DFT results

| formula | symmetry | case | method | remark | result | measured |
|---|---|---|---|---|---|---|
| Sb2STe2 | P2/m | 2D sheet, 2L | HSE06+D3 | - | electron affinity 4.61 eV | - |
| ZnSe (zinc(II) selenide) | Pmmn | (010) surface, 12.3 Å slab | PBEsol | - | electron affinity 3.94 eV | ZnSe (cubic, F-43m): electron affinity = 4.09 eV |
| aluminum sulfide Al5S6 | C2/m | - | r2SCAN | - | mean interatomic distance between aluminum and its 6 nearest neighbouring atoms 2.498 Å | - |
| Ni2Fe2Co2Pd intermetallic | Pm | - | HSE06 | doubtful: it includes the strain energy of another functional's geometry | Ni2Fe2Co3–Ni2Fe2Pd3 mixing energy (R3m endmembers as reference) -19.25 meV per atom | - |
| SrWF5 | C2/c | Nb substituting for W, 1 in 4 | r2SCAN | - | computed occupied-unoccupied gap 0.000 eV | - |
| ScMnFe4 | F-43m | Al substituting for Fe, 1 in 16 | r2SCAN | - | density of electronic states g(E) within roughly 0.4 eV on either side of the Fermi level 0.913 states/eV per atom; degree of spin polarisation around E_F -58.62 %; M_tot per cell 48.08 Bohr magnetons; largest on-site spin moment 3.824 Bohr magnetons | - |
| Sn6GeO8 | P63mc | neutral vacancy on the O sublattice (VO) (site 3 of 4), calculated in a cell of 30 atoms | HSE06 | - | computed largest energy gap near the Fermi level 1.333 eV; computed occupied-unoccupied gap 1.333 eV | - |
| BaPt3 intermetallic | R-3m | (10-10) surface, 7.9 Å slab | HSE06 | doubtful: it includes the strain energy of another functional's geometry | surface energy γ 1.42 J/m² | - |